DFT results

Calculations on Bi substituting for Zr in Zr3O (P6322) (1 in 18) with r2SCAN+SOC (remark: doubtful: it includes the strain energy of another functional's geometry) yield a substitution energy of 1.1 eV.

Calculations on Cu4Zn2SnGeSe8 (C2, No. 5) with MACE-MPA-0 (machine-learned potential) yield a shear modulus (Hill average) of 22.47 GPa, a Young's modulus (Hill average) of 59.41 GPa, a highest zone-centre vibration of the computed cell of 224.4 cm⁻¹, an energy of mixing from Cu2ZnSnSe4 and Cu2ZnGeSe4 in the I-4 structure of 3.719 meV/atom, a Poisson's ratio (Hill average) of 0.322 and a longitudinal speed of sound in a polycrystal of 3.987 km/s.

Calculations on Co substituting for In in Pd3In (Pm-3m) (1 in 8) with AM05 (remark: doubtful: it includes the strain energy of another functional's geometry) yield a substitution energy of 2.7 eV.

Calculations on ScHfTi2Sb2 (I4mm, No. 107) with HISS yield a density of states within about 0.4 eV of the Fermi level of 0.582 states/eV per atom.

With LDA, we obtain for Fe6Ga2B (P-62m, No. 189) a magnetic moment of 1.3 μB/atom.

With vdW-DF-cx, we obtain for tin substituting for magnesium (Sn_Mg) in MgNi2AuN (P4/mmm, No. 123) (substitution level 1/6) a density of states within about 0.4 eV of the Fermi level of 0.711 states/eV per atom.

Calculations on gallium substituting for aluminum (Ga_Al) in MgZrIrAl (F-43m, No. 216) (25% Ga-doped) with HSE06 yield a calculated widest gap near the Fermi level of 1.396 eV and a calculated gap between filled and empty levels of 1.396 eV.

Calculations on Y2CdZnAs2O2 (P-4m2) with PBEsol (remark: doubtful) yield a hole mass (harmonic mean over directions) of 0.287 m_e.

With HSE12, we obtain for Si substituting for Al in ZrNbAlC (P-3m1) (1 in 8) a density of states within about 0.4 eV of the Fermi level of 0.265 states/eV per atom.

Calculations on the (001) surface of In4Bi (C2/m) (5.5 Å film) with r2SCAN yield a calculated band gap of 0.0 eV.

Calculations on a neutral scandium-on-palladium antisite defect (Sc_Pd) in Heusler ScPd2Pb (32-atom supercell, elemental reference states) with PBEsol yield a formation energy of 0.8 eV.

With PBEsol, we obtain for Sc14Hf14Ir19Pd2 (P1, No. 1) (pair in the far arrangement) (remark: doubtful: the cells may differ in a second way, such as a distortion that only some of them made, so their differences needn't come from the stated change) an interaction energy of the pair (negative for attraction) of -0.115 eV.